Within r²SCAN+rVV10 with HSE06 band edges, ScTaO4(010) covered by Ti5Se4(110) (remark: this method failed a lab check: a barrier's change between two metals on one substrate) is found to have an electron barrier of 1.22 eV and a hole barrier of 4.58 eV.
Within r²SCAN+rVV10, the TiSi2(010) (Cmcm)/SrBi2Ta2O9(100) interface is found to have a shortest distance across of 1.76 Å and an interface dipole of -1.64 eV.
crystalline Pd3Ir on top of amorphous HfO2, with 4.5 interfacial O atoms per nm² was studied in r²SCAN (remark: a learned potential made the glass), where its work function of the parted electrode equals 6.108 eV and its unrelaxed work of separation equals 2.012 J/m².
the Ga2AsSb(001)–ZrNi interface was studied in r²SCAN with HSE06 band edges (remark: this method failed its lab check), where its electron barrier equals 0.00 eV and its hole barrier equals 0.42 eV.
Within r²SCAN+rVV10, the ZnGa2Te4(100)/NbRuSb(100) interface is found to have a work of separation of 1.25 J/m², a shortest distance across of 2.54 Å and an interface dipole of 1.60 eV.
monolayer ZrS2 on Al(111) was studied in r²SCAN+rVV10, where its unrelaxed work of separation equals 0.705 J/m², its spacing equals 2.612 Å, its work function of the contact equals 4.048 eV and its change of vacuum level on adding the sheet equals 1.197 eV.
the PdCoO2(01-12)/TiSe2(0001) interface was studied in r²SCAN+rVV10, where its work of separation equals 0.74 J/m², its shortest distance across equals 2.56 Å and its contact potential equals -0.50 eV.
MgS0.4375Te0.5625/Hg0.1875Mg0.8125S0.4375Te0.5625 on MgSe0.625Te0.375(001) was studied in HSE06 + SOC, where its electron barrier from the first layer into the second equals -0.768 eV, its hole barrier from the first layer into the second equals -0.086 eV, its theoretical first layer's gap equals 2.884 eV and its theoretical second layer's gap equals 2.031 eV.